Calculated properties

Pm-3m Cu3Au(110) on Pnma CaSc2O4(001) by r²SCAN+rVV10 (remark: this method failed a lab check: work of separation) => ideal work of separation 1.32 J/m²
P6/mmm NbAu2(11-20) on I-42m Cu2CdSiTe4(001) by r²SCAN+rVV10 => d_min (film–substrate) 2.50 Å, interfacial dipole 0.74 eV
crystalline Ag3Cd/a-HfO2 gate stack, with 4.5 O/nm² at the interface by r²SCAN (remark: a learned potential made the glass; this method failed its lab check) => effective work function of the metal on the dielectric 5.393 eV
InAs0.375P0.625/indium arsenide heterojunction, strained to InAs (001) by HSE06 + SOC => band offset CBM(InAs) − CBM(InAs0.375P0.625) -0.286 eV, band offset VBM(InAs0.375P0.625) − VBM(InAs) -0.142 eV, computed bandgap of InAs0.375P0.625 0.728 eV, computed bandgap of InAs 0.300 eV
F as an interstitial at the interface of NiSi(212) on Si(001), 0.56×10¹⁴ per cm² by r²SCAN (remark: another sort of site lies lower; an idealized interface; this method failed its lab check) => n-SBH shift relative to the undoped interface 0.01 eV
C49-TiSi2(010)/Si(001):As_Si, interface site, 1.69 × 10¹⁴ atoms per square centimeter by HSE (remark: an idealized interface; the same calculation in r2SCAN failed its lab check) => n-type Schottky barrier height 0.63 eV, p-type SBH 0.52 eV
tungsten(110)/N-ended Ti3AlN(111) (antiperovskite structure) by r²SCAN+rVV10 => ideal work of separation 4.86 J/m², effective work of adhesion min(W_sep, 2γ_metal) 4.86 J/m², Young's contact angle 76 °, interfacial separation 1.25 Å
α-Pt2Si(100) on top of cubic indium arsenide (100) by r²SCAN+rVV10 (remark: this method failed a lab check: work of separation) => ideal work of separation 1.96 J/m²